Calculated properties

| formula | symmetry | case | functional | result |
|---|---|---|---|---|
| ZrHfCN | P4/mmm | - | PBE | formation energy per atom -1.41 eV atom⁻¹ |
| PtNiGeSi | P21/m | (010) surface, 5.3 Å film | MACE-MPA-0 (machine-learned potential) | surface energy σ 1.32 J/m² |